ωB97M-V//ωB97X-D3(BJ) predicts that the gas-phase dissociative ionization e⁻ + SiH3(CH2SiMe3) → SiH3 + CH2SiMe3⁺ (rearranged) + 2 e⁻ (remark: not checked against measurements) has a thermochemical threshold at 0 K of 10.16 eV. rev-vdW-DF2//r2SCAN+rVV10 gives the reaction O-H* + Ru(C6H6)(chd) → O-Ru(chd)(C6H6·H)* (Ru(C6H6)(chd) = (benzene)(1,3-cyclohexadiene)ruthenium) on amorphous WO₃ with 4.1 × 10¹⁴ OH/cm² (model of W native oxide) (1.46 nm² supercell) (remark: r2SCAN+rVV10 missed its lab check on barriers; a lower path may exist; one patch of a glass that a learned potential made) a transition-state energy relative to the adsorbed state of 1.05 eV and a TS energy relative to separated reactants of 0.19 eV. DFT-r2SCAN predicts that an H atom (of a hydroxyl; nearest O at 0.966 and 2.65 Å; its O has Ga at 1.89 Å (which has 4 O), Zn at 2.02 Å (4 O)) at an O vacancy holding two H (charge +2; as one H on metal and a hydroxyl; the missing O was bonded to 2 In and 1 Zn; nearest metals In at 2.0 Å, Zn at 2.5 Å, Zn at 2.8 Å, Zn at 3.7 Å and Ga at 4.0 Å) in reduced-density amorphous InGaZnO₄ (ρ = 4.75 g cm⁻³) (remark: such values missed their lab check, which had only other elements; a learned potential made the glass; includes a lasting rearrangement of the glass) has an electric quadrupole coupling constant C_Q of the ²H nucleus of 0.299 MHz and an electric field gradient asymmetry parameter of 0.05. PBE0-D3(BJ) gives the gas-phase reaction VO(NEt2)3 → VO(NEt2)2 + NEt2 (remark: not checked against measurements) a DH_298 (bond dissociation enthalpy) of 270.0 kJ/mol and a ΔS(298 K, 1 bar) for the reaction of 218 J/(mol K). optB86b-vdW on r2SCAN geometries gives vacancy-assisted Co migration in tantalum diboride (TaB₂) [P6/mmm, No. 191] (on the Ta sublattice, in a pair with one Ta vacancy) (remark: the same calculation in r2SCAN missed its lab check; an upper bound) an activation energy for diffusion with a frozen-in vacancy concentration of 4.72 eV. HSE06-D3(BJ)//r2SCAN+rVV10 gives the etch step (*O)3SiF + HF(g) → (*O)2SiF2 + *OH (HF breaking the Si-O back bond) on non-crystalline SiO₂ with free OH at an areal density of 1.4 nm⁻² (central Si with r(Si–F) = 1.58 Å and r(Si–O) = 1.63, 1.63, 1.65 Å before reaction, scissile bond 1.65 Å, A_cell = 1.45 nm²) (remark: one patch of a glass that a learned potential made; one site of one small amorphous model; other bonds change too; the surface is metastable, as it has a lower form) a computed thin-slab band gap including surface states at the transition state of 6.65 eV and a computed Eg of the thin slab with adsorbed products, surface states included of 7.00 eV. LC-ωPBE-D3(BJ)/SMD//B3LYP-D4 predicts that Ge–Ge scission by F⁻ in aqueous media (germanium modeled as the GeH(GeH₃)(OH)–GeH₃ cluster) (adduct-free direct pathway, 1 M etchant, 3 added explicit waters) (remark: this method missed its lab check; ωB97M-V's barriers for Ge and SiGe are far above those from measured etch rates) has an effective activation Gibbs energy at 25 °C (maximum rise above the lowest preceding minimum, reactants included) of 138.9 kJ/mol and a log₁₀(k_TST/s⁻¹) per bond (25 °C, [etchant] = 1 M) of -11.5. harmonic transition-state theory on RPBE//rev-vdW-DF2 gives surface decomposition of RuCl₂(CO)₂* to RuCl(CO)₂* + Cl* on the Al termination of RuAl(100) (remark: the barrier may be too low, as DFT didn't follow the whole path) a log10(k1/s⁻¹), forward step, T = 200 °C of 13.0, a log10(k1/s⁻¹), forward step, T = 300 °C of 13.1, a log10(k1/s⁻¹), forward step, T = 400 °C of 13.1 and a log10 of the reverse rate constant in s⁻¹ at 300 °C, per site at unit coverages of 1.5.